Simulation summary

* perovskite BaTiO3 with 4 Y for Ba and 4 Al for Ti in 8 formula units, one quasi-random cell, stress-free, space group P1: r2SCAN+rVV10 (remark: not checked against measurements) effective coordination number (ECN) of yttrium 7.9, max. Y displacement from ideal site 0.47 angstrom, average Ti bond length 1.943 angstrom, smallest nearest-neighbor distance around Ti 1.839 angstrom, effective coordination number (ECN) of titanium 5.7, max. Ti displacement from ideal site 0.17 angstrom